We ran DFT (PBEsol) on anatase TiO2 co-doped with 1 W on Ti and 2 N on O sites per 16 formula units (zero-stress geometry in Pm, lowest-energy atomic arrangement found, directions of the perfect anatase cell, taking a ≤ b) (remark: not checked against measurements; includes local shifts around the defects) and found that its mean polar off-centring of titanium along the a axis is 0.000 Å, its average b-axis polar displacement of titanium atoms is 0.000 Å, its average polar shift of Ti in the c direction is 0.002 Å and its ionic dipole moment per unit volume from formal charges is 4.2 μC/cm2.
When a CaTiO3-based perovskite alloy with 1 Na on the Ca sublattice and 1 Nb on the Ti sublattice per 8 formula units (SQS, no configurational averaging, zero stress, space group: P1, pseudocubic axes: a ≤ b ≤ c) is calculated with r²SCAN+rVV10 (remark: not checked against measurements; the perovskite cell's tilts and polarity may come from its cation order; includes local shifts around the defects), the mean polar off-centring of titanium along the a axis is 0.017 Å, the average b-axis polar displacement of titanium atoms is 0.012 Å and the average polar shift of Ti in the c direction is 0.073 Å.
When perovskite BaTiO3 with 1 In substituting for Ti and 1 H interstitial per 8 formula units (lowest-energy config. found, stress = 0, SG P1, pseudocubic a ≤ b ≤ c) is calculated with r²SCAN+rVV10 (remark: not checked against measurements; includes local shifts around the defects), the mean polar off-centring of titanium along the a axis is 0.012 Å, the average b-axis polar displacement of titanium atoms is 0.044 Å and the average polar shift of Ti in the c direction is 0.153 Å.